First-principles data

The Sc_Hf-Ta_Hf associate in m-HfO2 (charge +1, spin 1/2, about C1 symmetry, nucleus: O with 3 Hf at 2.04 to 2.18 Å, 2.72 Å from the atom with the most spin) was studied in PBEsol on HSE06 geometries (remark: the sign means little, as η is near 1), where its ¹⁷O quadrupole coupling constant equals 1.14 MHz.